Computed values

According to PBEsol on r2SCAN+rVV10 geometries, a shorted capacitor of polar (Pca21) HfO2 (111) between Ru(0001) electrodes (6 cation planes thick, hcp Ru strained to fit the film, abrupt single-domain model, polarization counted from cubic fluorite, with 1/2 O removed and 1/2 F added for each outermost cation at its top interface, polarized toward the top interface) (remark: the same calculation in HSE06 missed its lab check) has a Schottky barrier for electrons ΦBn (P away from the contact) of 1.80 eV, an n-type SBH (polarization into the interface) of 1.91 eV, a depth of the valence-band maximum below the electrode Fermi level (P away from the interface) of 2.54 eV and a hole barrier height for polarization directed toward the interface of 2.43 eV.
At the harmonic transition-state theory on r2SCAN+rVV10//rev-vdW-DF2 level, the dissociation of adsorbed CH3CH2I into adsorbed C2H5 and I on Br-precovered Mo(110) (5.3 Br atoms per nm²) (surface cell area 1.12 nm²) (remark: the same calculation in rev-vdW-DF2 missed its lab check on clean surfaces' barriers; the layer rearranges into a higher form than its reference, and a lower one may exist; any barrier to entering the layer is left out) shows a base-10 logarithm of the reaction probability per incident gas molecule at 300 °C, if not blocked by the layer of -0.1.
At the r2SCAN molecular dynamics level, one impact of a neutral 50 eV Ar atom on H-passivated Si(111) (one H per top Si) after 5.2 per nm² of H-to-Cl exchange (impinging normally, impact parameters 1.16 Å (Cl, 2.0 Å above the top) and 1.16 Å (Si, 0.1 Å below the top), slab 0 K) (remark: not checked against measurements; a longer run might end differently; the slab is thin for this impact; one trajectory, not a mean) shows a count of broken slab bonds among the remaining atoms after relaxation of 24 and a number of new bonds in the slab between the atoms that remain, after relaxing of 27.
At the DFT-r2SCAN level, a defect pair of Al incorporated on the Zr sublattice and Ta incorporated on the Zr sublattice in monoclinic O2Zr (most stable geometry for each charge state) (remark: the supercell may bias an open shell's anisotropy; not checked against measurements) shows a minimum eigenvalue of the elastic dipole tensor P(q = -1), electron chemical potential at the VBM (positive for a defect that expands the host) of -23.0 eV, a median eigenvalue of Pij for q = -1 and EF = Ev (positive = lattice expansion) of -5.2 eV and a largest eigenvalue of the defect force-dipole tensor at charge -1, with the Fermi level at the valence band edge (positive when the defect expands the lattice) of -4.1 eV.
At the r2SCAN+rVV10 level, the band of the symmetric N-H stretch of hydrogen-bonded NH2 bonded to Hf and Si (one mode per cell) at the reacting site after the step N-H* + HfI4 → N-HfI3* + HI on β-Si3N4(0001) with 6.0 NH2 and 6.0 NH per nm² (1.5 nm² cell) (remark: such values missed their lab check in r2SCAN+rVV10; the product may have lower forms) shows a harmonic frequency of 3398 cm⁻¹ and a harmonic frequency with H replaced by D of 2458 cm⁻¹.
At the DFT-r2SCAN level, Si2Ti (space group Cmcm) (C49 structure, axes a < c < b, shear on (010) along [001], all other stresses relaxed) (remark: this method missed its lab check) shows an ideal shear strength (ISS) taken as the first peak in true stress of 16.4 GPa and a ratio of ideal shear strength to shear modulus of 0.127.
At the DFT-r2SCAN level, Sb diffusion by exchange with a vacancy in NNb2 (space group P-31m) (replacing niobium, with a niobium-site vacancy as its partner) (remark: this method missed its lab check) shows a diffusion activation energy at constant vacancy concentration of 2.61 eV.
According to DFT (LDA), a (001) superlattice of perovskite BaTiO3 and BaSnO3 (2 and 2 cation planes in turn, stress-free, space group Amm2, pseudocubic axes a ≤ b) (remark: not checked against measurements; its symmetry isn't settled) has a unit cell parameter a of 4.043 angstrom, a lattice constant b of 4.043 angstrom, a lattice constant c of 3.990 angstrom, a formula-unit volume of 65.22 Å^3, an average cation–anion–cation bond angle between linked octahedra of 175.7 ° and a maximum lattice angle deviation from 90° of 0.2 °.
At the DFT-PBEsol level, an atomic C adsorbate on the (111)-oriented surface of Co (space group Fm-3m) (unreconstructed stepped (332) surface, 11.3 Å wide terraces, close-packed B steps with triangular microfacets, C adsorbed in fcc hollows at the terrace center every 7.3 Å parallel to the step, each bound to 3 terrace Co) shows an atomic magnetic moment of carbon of 0.1 μB.
According to HISS, the Ga_Si defect near the interface of SiO2 with the polar faces of GaN (interface 1, GaN (0001) (Ga face)/amorphous SiO2, d = 5.9 Å into the SiO2, site bonded to 4 O atoms) (remark: one site in one model; shallow levels aren't counted) has a most stable defect charge state with the Fermi energy at the valence-band maximum of GaN of 0.00 e and a q (EF at GaN CBM) of -1 e.
According to DFT-r2SCAN, a Ga dangling bond (backed by three N) with added O near the interface of SiO2 on the polar faces of Al0.25Ga0.75N (0.6 Å into the Al0.25Ga0.75N from interface 1, the metal face, (0001), of Al0.25Ga0.75N against SiO2) (remark: one site in one model; the site was built around H, so may be tight; a lower structure may be missing; the passivant also bonds to other atoms; not checked against measurements) has an energy required to remove the O atom to a free neutral atom at fixed defect charge 0 of 4.41 eV, an energy required to remove the O atom to a free neutral atom at fixed defect charge -1 of 7.02 eV, an Eb vs. free O atom (EF = Ev + Eg/2 in Al0.25Ga0.75N, > 0 if bound) of 4.42 eV and an Eb vs. free O atom (EF = Ec of Al0.25Ga0.75N, > 0 if bound) of 6.80 eV.
According to HSE06 on r2SCAN geometries, an In atom (bonded to 4 O; to 5 O without the defect; 2.27 Å from the defect) at an O vacancy with one H 4.2 Å away (charge -1; as H on metal; the missing O was bonded to 1 In and 2 Ga; the metals nearest to the vacant site are Zn at 1.7 Å, In at 1.8 Å, In at 2.3 Å, In at 2.4 Å and Ga at 3.5 Å) in In-Ga-Zn oxide (amorphous, 4:1:1 metal atomic ratio) (remark: such values missed their lab check, which had only other elements; a learned potential made the glass; metals trap two of the electrons, and in HSE06 such forms are almost never as stable as charge +1) has a ¹¹⁵In nuclear quadrupole coupling constant (C_Q) of 289 MHz.
At the PBEsol on HSE06 geometries level, a defect pair of F incorporated on the O sublattice and Sr incorporated on the Hf sublattice in monoclinic HfO2 (space group P2_1/c) (charge 0, spin 1/2, on the O site with 3 Hf at a mean 2.08 Å, about C1 symmetry, nucleus: Hf with 7 O at 1.97 to 2.32 Å, 2.1 Å from the atom with the most spin) (remark: this charge is never the stable one) shows a local spin population from Voronoi analysis of -0.009 electrons.
According to LAK on r2SCAN geometries, an O atom (bonded to 1 In and 2 Ga; 3.51 Å from the defect) at an O vacancy with one H 3.3 Å away (charge -1; as H on metal; the missing O was bonded to 1 In and 2 Ga; the metals nearest to the vacant site are In at 1.5 Å, Ga at 1.7 Å, Ga at 2.7 Å, Ga at 3.5 Å and In at 3.7 Å) in amorphous InGaO_x (In/Ga = 1/1) (remark: such values missed their lab check; a learned potential made the glass; metals trap two of the electrons, and in HSE06 such forms are almost never as stable as charge +1) has a ¹⁷O C_Q of 4.17 MHz.
At the r2SCAN+rVV10 level, F2 on hydroxylated wz-ZnO(10-10) (3.0 terminal OH, 3.0 bridging OH, 3.0 H2O per nm²) (associative (non-dissociative) adsorption at 0.75 nm⁻²) (remark: at best metastable, as a reacted form is lower in r2SCAN+rVV10) shows a deformation energy of the substrate of 0.06 eV, a distortion energy of the adsorbate, E_dist,ads of 0.15 eV, an interaction energy of the deformed adsorbate and surface of -0.45 eV, an adsorption energy contribution from nonlocal vdW correlation of -0.07 eV, a change in zero-point energy upon adsorption of 0.02 eV and a highest harmonic wavenumber of the adsorbate of 665 cm⁻¹.
According to RPBE, a Si dangling bond (backed by three O) near the interface of SiO2 on the polar faces of 4H-SiC (4.6 Å into the amorphous SiO2 from interface 1, the Si face, (0001), of 4H-SiC against SiO2, total charge 0, reaction: Si• + HF → Si-F + H) (remark: one path at one site in one model; an end point may not be fully relaxed; not checked against measurements) has a reaction energy from isolated reactants to isolated products of -0.58 eV.